Calculated properties

Calculations on Pb₃S₂Se (space group Immm) with DFT (PBEsol) yield a shear modulus (VRH average) of 31.50 GPa, a Hill-averaged Young's modulus of 79.95 GPa, a Poisson's ratio from the Hill-averaged bulk and shear moduli of 0.269, a longitudinal wave speed cL in a polycrystal of 3.540 km/s and a polycrystalline transverse sound velocity of 1.990 km/s.

Calculations on SrSn2 (space group Pnma) with r2SCAN meta-GGA yield a shear modulus (VRH average) of 15.51 GPa, a Hill-averaged Young's modulus of 39.02 GPa, a highest phonon frequency at q = 0 for the cell used in the calculation of 193.3 1/cm, a Poisson's ratio from the Hill-averaged bulk and shear moduli of 0.258, a longitudinal wave speed cL in a polycrystal of 2.972 km/s and a polycrystalline transverse sound velocity of 1.698 km/s.